B2 RhGa (No. 221) | HSE | density of states within about 0.2 eV of the Fermi energy 0.223 states/eV per atom | mean magnitude of the group velocity on the Fermi surface 7.518 10⁵ m/s
CaAuGa6 (No. 123), 5 GPa | HSE | density of states within about 0.2 eV of the Fermi energy 0.194 states/eV per atom
CrTi2NbN4 (C2/m) | PBEsol+SOC | density of states within about 0.2 eV of the Fermi energy 0.515 states/eV per atom | highest spin magnetic moment among all atomic sites 1.168 μB | maximum absolute site-resolved orbital moment m_orb 0.006 μB
rutile RuO2 | HSE | density of states within about 0.2 eV of the Fermi energy 0.174 states/eV per atom
W3Pt (No. 223), (001) plane strained biaxially by +1% | vdW-DF-cx | density of states within about 0.2 eV of the Fermi energy 0.932 states/eV per atom
MnSi (No. 221) | DFT-LDA | density of states within about 0.2 eV of the Fermi energy 0.932 states/eV per atom | mean magnitude of the group velocity on the Fermi surface 4.100 10⁵ m/s
W5Cu (No. 123) | r²SCAN | density of states within about 0.2 eV of the Fermi energy 0.529 states/eV per atom
RbNiF6 (No. 166) | GGA-PBEsol | density of states within about 0.2 eV of the Fermi energy 0.943 states/eV per atom | DOS spin polarization near EF -91.98 % | highest spin magnetic moment among all atomic sites 0.410 μB